Relaxed structures from a DFT study of these cases:
- interstitial C in CuAl2 (I4/mcm)
- interstitial C next to a vacancy of Cu in CuAl2 (I4/mcm)
- off-center C on Al's site in CuAl2 (I4/mcm)

They can include metastable forms and reference structures, such as a clean host or a free molecule. Learned potentials proposed many of the starting structures, and made any amorphous part.

A periodic cell (Al128CCu64), relaxed in r2SCAN:
193
Lattice="-12.0028 0 -9.6007 0 12.0028 -9.6007 12.0028 0 -9.6007" pbc="T T T"
Al -2.11 11.112 -26.356
Al 1.048 10.05 -26.321
Cu -0.01 12.001 -25.197
Al 0.96 8.042 -23.976
Al -0.96 9.962 -23.976
Al -3.964 11.046 -23.995
Al 2.061 11.063 -23.954
Cu 0.002 5.996 -22.791
Cu -3.006 9.005 -22.791
Cu 3.006 9 -22.791
Cu 6.001 12.001 -22.802
Al 0.953 3.957 -21.597
Al -2.044 5.042 -21.595
Al -3.96 6.958 -21.595
Al 2.042 6.96 -21.592
Al -0.958 8.044 -21.599
Al 5.045 8.05 -21.597
Al -5.045 9.955 -21.597
Al 0.958 9.96 -21.599
Al -2.042 11.044 -21.592
Al 3.96 11.046 -21.595
Cu -0.002 6.003 -20.395
Cu -2.999 9 -20.395
Cu 2.999 9.004 -20.395
Cu 0.002 12.001 -20.395
Cu 5.999 12.001 -20.403
Al 0.965 2.06 -19.216
Al -0.956 3.958 -19.202
Al -3.959 5.043 -19.202
Al 2.041 5.044 -19.199
Al -2.046 6.956 -19.2
Al 3.958 6.961 -19.199
Al -5.044 8.046 -19.202
Al 0.954 8.048 -19.204
Al 6.942 8.037 -19.216
Al -6.942 9.967 -19.216
Al -0.954 9.956 -19.204
Al 5.044 9.958 -19.202
Al -3.958 11.043 -19.199
Al 2.046 11.048 -19.2
Al 8.044 11.048 -19.201
Al -9.893 11.112 -19.248
Cu 0 0.051 -18.001
Cu -3 3.003 -18.002
Cu 3 3.003 -18.001
Cu -5.999 6.002 -18.002
Cu 0 6.003 -18.001
Cu 5.999 6.002 -18.001
Cu -8.951 9.002 -18.001
Cu -2.999 9.002 -18.001
Cu 2.999 9.002 -18.001
Cu 8.951 9.002 -18.001
Cu 0 12.001 -18.001
Al -3.995 0.994 -16.793
Al 2.046 0.958 -16.802
Al 5.047 2.047 -16.796
Al -0.965 2.06 -16.787
Al -5.047 3.955 -16.801
Al 0.956 3.958 -16.801
Al 6.955 3.955 -16.796
Al -8.008 5.007 -16.793
Al -2.041 5.044 -16.804
Al 3.959 5.043 -16.801
Al -9.893 6.892 -16.755
Al -3.958 6.961 -16.804
Al 2.046 6.956 -16.803
Al 8.044 6.956 -16.802
Al -6.942 8.037 -16.787
Al -0.954 8.048 -16.798
Al 5.044 8.046 -16.801
Al -5.044 9.958 -16.801
Al 0.954 9.956 -16.798
Al 6.942 9.967 -16.787
Al -8.044 11.048 -16.802
Al -2.046 11.048 -16.803
Al 3.958 11.043 -16.804
Al 10.955 7.954 -16.72
Cu -3.004 3.015 -15.596
Cu 2.999 3.003 -15.6
Cu -5.987 5.998 -15.596
Cu 0.002 6.003 -15.607
Cu 5.999 6.003 -15.6
Cu -9.004 8.992 -15.596
Cu -2.999 9.004 -15.607
Cu 2.999 9 -15.607
Cu 9.004 9.012 -15.596
Cu -5.999 12.001 -15.6
Cu -0.002 12.001 -15.607
Al -2.044 0.963 -14.394
Al 3.963 0.963 -14.406
Al -5.05 2.049 -14.401
Al 0.956 2.041 -14.399
Al 6.955 2.047 -14.398
Al -6.953 3.953 -14.401
Al -0.953 3.957 -14.406
Al 5.048 3.954 -14.398
Al -9.958 5.038 -14.394
Al 2.044 5.042 -14.407
Al 8.039 5.039 -14.406
Al -3.951 5.051 -14.397
Al 9.942 6.941 -14.353
Al -8.039 6.958 -14.394
Al -2.042 6.96 -14.41
Al 3.96 6.958 -14.407
Al -5.045 8.05 -14.406
Al 0.958 8.044 -14.404
Al 6.961 8.046 -14.399
Al -6.961 9.958 -14.399
Al -0.958 9.96 -14.404
Al 5.045 9.955 -14.406
Al -3.96 11.046 -14.407
Al 2.042 11.044 -14.41
Cu -6.001 0 -13.201
Cu -0.002 0.005 -13.191
Cu -9.002 3.001 -13.201
Cu -3.001 3.001 -13.201
Cu 2.999 3.001 -13.201
Cu 9.003 3.001 -13.201
Cu -6.001 6.001 -13.201
Cu -0.002 5.996 -13.211
Cu 6.001 6.003 -13.201
Cu -3.006 9 -13.211
Cu 3.006 9.005 -13.211
Al -3.951 0.95 -12.005
Al 2.044 0.959 -11.995
Al 8.039 0.963 -11.996
Al -6.953 2.049 -12.002
Al -0.953 2.045 -11.996
Al 5.048 2.047 -12.004
Al -5.05 3.953 -12.002
Al 0.956 3.961 -12.003
Al 6.955 3.954 -12.004
Al -2.044 5.038 -12.008
Al 3.963 5.039 -11.996
Al -8.052 5.051 -12.005
Al 2.061 6.941 -12.049
Al -3.964 6.958 -12.008
Al -0.96 8.042 -12.026
Al 5.042 8.046 -12.003
Al -5.042 9.958 -12.003
Al 0.96 9.962 -12.026
Al 3.964 11.046 -12.008
Al -2.061 11.063 -12.049
Cu -5.987 0.003 -10.806
Cu -8.999 3.015 -10.806
Cu -3.004 2.987 -10.806
Cu 2.999 2.998 -10.802
Cu 9.004 3.003 -10.802
Cu -6.015 5.998 -10.806
Cu -0.01 6.003 -10.806
Cu 6.004 6.003 -10.802
Cu -2.999 8.992 -10.806
Cu 2.999 9.012 -10.806
Cu 0.01 12.001 -10.806
Al 1.048 7.954 -9.682
Al -1.048 10.05 -9.682
Al -8.008 0.994 -9.609
Al -2.041 0.957 -9.598
Al 3.959 0.959 -9.601
Al 9.957 0.958 -9.6
Al -5.047 2.046 -9.601
Al 0.956 2.044 -9.601
Al 6.955 2.047 -9.606
Al -0.965 3.941 -9.615
Al -6.956 3.955 -9.601
Al 5.047 3.955 -9.606
Al -3.995 5.007 -9.609
Al 2.046 5.043 -9.6
Al -2.11 6.892 -9.647
Al 3.959 6.956 -9.6
Cu -5.999 -0.001 -8.4
Cu 5.999 -0.001 -8.401
Cu -3 2.998 -8.4
Cu 3 2.998 -8.401
Cu 0 5.951 -8.401
C 0 9.002 -8.401
Al -3.959 0.959 -7.2
Al 2.041 0.957 -7.203
Al -0.956 2.044 -7.2
Al 5.047 2.046 -7.201
Al 0.965 3.941 -7.186
Al -2.046 5.043 -7.201
Cu 5.987 0.003 -5.995
Cu -2.999 2.998 -5.999
Cu 3.004 2.987 -5.995
Cu 0.01 6.003 -5.995
Al -2.044 0.959 -4.807
Al 3.951 0.95 -4.796
Al 0.953 2.045 -4.805
Al -0.956 3.961 -4.799
Cu 0.002 0.005 -3.611
Al 2.044 0.963 -2.407
Al -0.956 2.041 -2.402

A periodic cell (Al128CCu63), relaxed in r2SCAN:
192
Lattice="-12.0028 0 -9.6007 0 12.0028 -9.6007 12.0028 0 -9.6007" pbc="T T T"
Cu 0.022 11.97 -27.576
Al 0.958 9.945 -26.378
Al -2.027 11.05 -26.388
Cu 0.001 11.983 -25.165
Al 0.959 8.019 -23.985
Al -0.947 9.941 -23.985
Al -3.951 11.043 -24.008
Al 2.051 11.033 -23.977
Cu -0.001 5.941 -22.774
Cu -2.999 9.009 -22.803
Cu 3.008 8.994 -22.793
Cu 0.007 11.992 -22.784
Al 2.049 6.95 -21.593
Al -0.958 8.034 -21.599
Al 0.96 9.943 -21.592
Al -5.052 9.955 -21.606
Al 6.988 9.974 -21.574
Al -2.043 11.046 -21.597
Al 3.981 11.046 -21.591
Al 0.855 3.83 -21.485
Cu 0.004 6 -20.395
Cu -3.005 9.009 -20.402
Cu 3.019 9.005 -20.401
C -0.324 2.533 -20.294
Al 1.117 1.817 -19.153
Al -1.03 4.032 -19.164
Al -3.958 5.055 -19.2
Al 2.08 5.065 -19.199
Al -2.044 6.962 -19.203
Al 3.976 6.967 -19.206
Al 0.966 8.041 -19.202
Al -5.057 8.051 -19.195
Al 6.98 8.059 -19.2
Al -0.951 9.946 -19.214
Al -6.972 9.961 -19.2
Al 5.068 9.962 -19.198
Al -10.021 11.039 -19.205
Al -3.961 11.047 -19.207
Al 2.063 11.048 -19.212
Al 8.162 11.141 -19.182
Cu -2.991 2.979 -18.008
Cu 2.985 2.996 -17.99
Cu -6.008 5.998 -17.996
Cu 0.006 5.978 -17.998
Cu 6.011 6.009 -18.006
Cu -9.005 8.999 -17.992
Cu -3.005 8.998 -18.006
Cu 3.012 9.003 -18.006
Cu 9.024 9.02 -18
Cu -6 12.001 -18.003
Cu 0.005 11.994 -18.028
Al -3.94 0.948 -16.796
Al -0.961 2.01 -16.758
Al 5.038 2.041 -16.796
Al -5.041 3.947 -16.804
Al 0.944 3.933 -16.769
Al -8.048 5.034 -16.786
Al -2.061 5.04 -16.771
Al 3.956 5.038 -16.805
Al -9.961 6.952 -16.787
Al -3.964 6.956 -16.805
Al 2.04 6.952 -16.803
Al 8.055 6.962 -16.805
Al -6.963 8.039 -16.792
Al -0.961 8.029 -16.802
Al 5.048 8.047 -16.804
Al -5.054 9.947 -16.8
Al 0.956 9.94 -16.831
Al 6.964 9.954 -16.813
Al -8.049 11.04 -16.804
Al -2.047 11.03 -16.837
Al 3.96 11.047 -16.804
Al 2.054 0.929 -16.731
Cu -3.008 2.989 -15.596
Cu 3.002 2.999 -15.585
Cu -6.002 5.991 -15.598
Cu -0.004 5.995 -15.594
Cu 5.997 6.001 -15.61
Cu -9 8.995 -15.59
Cu -3.004 8.991 -15.606
Cu 2.999 8.992 -15.609
Cu 9.009 8.999 -15.602
Cu -6.007 11.996 -15.603
Cu 0.001 11.979 -15.647
Cu 6.005 11.999 -15.604
Al -2.045 0.949 -14.384
Al 3.958 0.956 -14.387
Al -5.049 2.046 -14.403
Al 0.955 2.037 -14.384
Al 6.939 2.046 -14.429
Al -6.976 3.946 -14.387
Al -0.962 3.953 -14.402
Al 5.032 3.963 -14.398
Al -9.962 5.032 -14.37
Al -3.964 5.036 -14.399
Al 2.039 5.04 -14.396
Al 8.034 5.053 -14.429
Al -8.043 6.952 -14.398
Al -2.045 6.954 -14.394
Al 3.949 6.953 -14.412
Al 9.967 6.958 -14.393
Al -5.044 8.044 -14.399
Al 0.954 8.037 -14.4
Al 6.962 8.048 -14.411
Al -0.951 9.941 -14.43
Al -6.952 9.951 -14.398
Al 5.051 9.95 -14.412
Al -3.982 11.017 -14.394
Al 2.044 11.027 -14.428
Cu -5.983 -0.001 -13.209
Cu 6.004 0.004 -13.198
Cu -9.053 2.99 -13.176
Cu -3.004 3.003 -13.199
Cu 2.996 3.003 -13.187
Cu 8.961 3.014 -13.247
Cu -5.999 5.998 -13.201
Cu 0 5.994 -13.194
Cu 5.983 6.015 -13.213
Cu -2.991 9.005 -13.201
Cu 2.998 8.987 -13.211
Cu 0.021 11.946 -13.227
Al -3.96 0.962 -12.002
Al 2.059 0.954 -11.991
Al 8.068 0.963 -12.024
Al -6.968 2.035 -12.004
Al 5.048 2.044 -11.997
Al -0.951 2.05 -12.004
Al -5.055 3.953 -12.001
Al 0.958 3.964 -11.991
Al 6.922 3.981 -12.036
Al -8.042 5.037 -11.996
Al -2.044 5.056 -12.003
Al 3.951 5.051 -11.992
Al 9.881 5.115 -12.041
Al -3.949 6.977 -11.998
Al 2.034 6.973 -11.988
Al 8.004 6.998 -12.006
Al -6.938 8.054 -12.005
Al -0.939 8.067 -12.007
Al 5.033 8.05 -12.002
Al 0.958 10.016 -11.997
Al 4 11.001 -12.024
Al -1.965 11.052 -12.018
Cu -6.01 0.001 -10.803
Cu 0.009 0.001 -10.805
Cu 6.053 0.01 -10.792
Cu -8.987 2.987 -10.793
Cu -2.999 3.01 -10.81
Cu 3.006 3.004 -10.79
Cu 8.934 3.046 -10.839
Cu -5.99 6.01 -10.804
Cu 0.002 6.022 -10.792
Cu 5.992 6.007 -10.799
Cu -2.969 9.044 -10.795
Cu 2.981 9.017 -10.798
Al 10.283 1.116 -9.719
Al -8.05 0.94 -9.597
Al -2.044 0.958 -9.62
Al 3.982 0.965 -9.597
Al -5.051 2.048 -9.611
Al 6.972 2.048 -9.593
Al 0.956 2.051 -9.6
Al -6.955 3.962 -9.595
Al -0.952 3.963 -9.604
Al 5.048 3.956 -9.591
Al -3.947 5.062 -9.613
Al 2.047 5.051 -9.589
Al -2.029 6.987 -9.602
Al 3.953 6.967 -9.596
Al 0.937 8.072 -9.583
Al -0.938 10.061 -9.619
Cu 6.019 0.003 -8.398
Cu -3.003 3.005 -8.425
Cu 2.997 3.001 -8.39
Cu 0.003 5.996 -8.389
Al 2.046 0.948 -7.215
Al -3.967 0.953 -7.233
Al -0.953 2.042 -7.231
Al 5.039 2.046 -7.187
Al -5.052 3.959 -7.226
Al 0.96 3.956 -7.184
Al -2.044 5.045 -7.211
Al -0.945 8.041 -7.19
Cu -3.013 3 -6.039
Cu 2.989 2.988 -5.983
Cu -0.002 5.984 -5.982
Al -2.112 0.873 -4.967
Al 3.955 0.948 -4.791
Al 0.945 2.003 -4.82
Al -0.971 3.936 -4.823
Al -1.089 1.876 -2.737
Al 2.083 0.854 -2.476

A periodic cell (Al127CCu64), relaxed in r2SCAN:
192
Lattice="-12.0028 0 -9.6007 0 12.0028 -9.6007 12.0028 0 -9.6007" pbc="T T T"
Al 0.979 9.981 -26.352
Al -2.05 11.067 -26.361
Al 0.966 8.048 -23.991
Al -0.954 9.968 -23.991
Al -3.962 11.044 -23.993
Al 2.049 11.051 -23.982
Cu 0 6.002 -22.792
Cu -3 9.002 -22.792
Cu 3.011 8.998 -22.787
Cu -6.019 11.994 -22.809
Cu 5.993 11.999 -22.808
Al -2.046 5.04 -21.59
Al 2.05 6.946 -21.595
Al -3.962 6.956 -21.59
Al -0.962 8.04 -21.591
Al -5.066 9.947 -21.599
Al 0.955 9.957 -21.597
Al 3.959 11.046 -21.598
Al -2.056 11.052 -21.595
Cu -0.001 5.988 -20.394
Cu -3.014 9.001 -20.394
Cu 3.005 8.997 -20.401
Cu -6.032 11.988 -20.407
Cu 5.998 11.998 -20.404
Al -10.1 10.904 -19.291
Al 0.952 1.978 -19.222
Al -0.939 3.931 -19.194
Al -3.961 5.041 -19.201
Al 2.043 5.03 -19.206
Al 3.959 6.948 -19.21
Al -2.048 6.954 -19.191
Al 0.956 8.042 -19.201
Al 6.98 8.048 -19.214
Al -5.071 8.063 -19.194
Al -7.024 9.954 -19.222
Al -0.96 9.958 -19.201
Al 5.057 9.953 -19.203
Al -3.972 11.045 -19.206
Al 8.044 11.043 -19.204
Al 2.048 11.05 -19.214
Cu -0.008 0.016 -17.979
Cu -2.999 3.004 -17.997
Cu 2.988 2.98 -18.012
Cu -5.998 6.003 -17.997
Cu -0.002 6.004 -17.996
Cu 6.004 5.998 -18.013
Cu -8.986 8.994 -17.979
Cu -2.999 9 -17.996
Cu 3.006 9.001 -18.012
Cu 9.017 9 -18
Cu -6.022 11.99 -18.012
Al 2.04 0.948 -16.796
Al -0.953 2.053 -16.789
Al -5.044 3.958 -16.794
Al 0.953 3.964 -16.796
Al -2.037 5.047 -16.794
Al 3.957 5.04 -16.813
Al -9.938 6.952 -16.76
Al -3.955 6.965 -16.794
Al 2.051 6.954 -16.814
Al 8.055 6.963 -16.815
Al -6.949 8.049 -16.789
Al 5.056 8.046 -16.819
Al -0.943 8.059 -16.787
Al 11.06 8.06 -16.761
Al -5.038 9.955 -16.796
Al 0.975 9.977 -16.817
Al 6.967 9.958 -16.801
Al -8.054 11.042 -16.796
Al 3.956 11.049 -16.807
Al -2.048 11.053 -16.814
Cu 0.003 0.015 -15.577
Cu -2.998 3.002 -15.598
Cu 2.999 2.999 -15.61
Cu -6 6.005 -15.598
Cu 0.006 6.016 -15.59
Cu 6.011 6.001 -15.614
Cu -8.987 9.005 -15.577
Cu -2.986 9.008 -15.59
Cu 3.014 9.009 -15.619
Cu 9.011 9.006 -15.594
Cu -6.003 12.001 -15.61
Al -2.047 0.966 -14.386
Al 3.958 0.957 -14.41
Al -5.05 2.045 -14.402
Al 6.954 2.046 -14.414
Al 0.951 2.058 -14.396
Al -6.957 3.952 -14.402
Al -0.95 3.986 -14.39
Al 5.046 3.953 -14.414
Al -9.961 5.04 -14.392
Al -3.956 5.046 -14.405
Al 2.035 5.043 -14.401
Al 8.048 5.047 -14.416
Al 3.974 6.941 -14.432
Al -8.037 6.955 -14.386
Al -2.036 6.966 -14.377
Al 9.96 6.959 -14.393
Al 6.976 8.036 -14.41
Al -5.016 8.052 -14.39
Al 0.987 8.066 -14.446
Al 5.063 9.944 -14.429
Al -6.944 9.953 -14.396
Al -0.936 9.989 -14.446
Al -3.959 11.037 -14.401
Al 2 11.002 -14.33
Cu -0.005 0.01 -13.186
Cu -9.011 2.983 -13.208
Cu -3.001 3.009 -13.2
Cu 2.997 2.993 -13.208
Cu 8.998 3.015 -13.21
Cu -5.993 6.002 -13.2
Cu 6.016 5.997 -13.21
Cu 0 6.088 -13.18
Cu -2.914 9.002 -13.18
Cu 3.046 8.959 -13.239
Al -3.976 0.956 -12.002
Al 2.044 0.958 -11.998
Al 8.002 0.994 -12.01
Al -6.978 2.024 -11.999
Al 5.045 2.045 -12.004
Al -0.949 2.068 -11.996
Al -11.058 3.936 -11.999
Al -5.055 3.948 -12.007
Al 0.959 3.994 -12
Al 6.958 3.957 -12.001
Al -8.046 5.027 -12.002
Al 3.995 5.001 -12.01
Al -2.031 5.057 -12
Al 2.113 6.888 -12.049
Al -3.945 6.971 -12
Al 5.02 8.032 -12.004
Al -6.934 8.053 -11.996
Al -0.543 8.46 -12.004
Al -5.009 9.961 -12
Al 3.937 11.007 -12.037
Al -2.114 11.115 -12.049
Cu 2.893 8.974 -10.854
Cu -0.028 11.895 -10.854
Cu -0.005 0.005 -10.8
Cu -9.016 2.97 -10.807
Cu -3.007 3.003 -10.807
Cu 2.996 2.998 -10.803
Cu 9.01 2.991 -10.798
Cu -5.999 5.995 -10.807
Cu 5.991 6.009 -10.798
Cu 0.006 6.059 -10.808
Cu -2.943 9.008 -10.808
C 0.587 9.589 -10.738
Al -8.123 0.879 -9.611
Al 9.966 0.942 -9.592
Al -2.054 0.959 -9.609
Al 3.96 0.959 -9.604
Al -5.056 2.035 -9.608
Al 6.955 2.047 -9.599
Al 0.951 2.056 -9.602
Al -6.967 3.946 -9.608
Al -0.954 3.979 -9.614
Al 5.048 3.955 -9.599
Al -3.958 5.044 -9.609
Al 2.041 5.043 -9.603
Al -2.04 6.962 -9.646
Al 3.942 6.965 -9.592
Al 0.997 8.008 -9.506
Al -0.994 9.999 -9.506
Cu -0.001 0.006 -8.411
Cu 6.001 -0.001 -8.404
Cu -3.004 3.004 -8.413
Cu 3 3 -8.404
Cu -0.002 6.016 -8.399
Al -3.962 0.957 -7.213
Al 2.047 0.955 -7.206
Al 8.041 0.962 -7.207
Al -6.96 2.042 -7.217
Al 5.049 2.048 -7.2
Al -0.956 2.055 -7.218
Al -5.048 3.954 -7.209
Al 0.956 3.967 -7.2
Al 3.963 5.041 -7.207
Al -2.039 5.054 -7.214
Cu 0.007 0.014 -6.018
Cu 6.004 0.001 -6.006
Cu -3.001 3.011 -6.014
Cu 3.001 3.003 -6.006
Cu 0.004 6.011 -5.994
Al 3.937 0.936 -4.826
Al -2.062 0.974 -4.831
Al 0.941 2.063 -4.828
Al -0.966 3.976 -4.809
Cu -0.043 0.045 -3.638
Al 2.005 0.936 -2.437
Al -0.97 2.019 -2.403
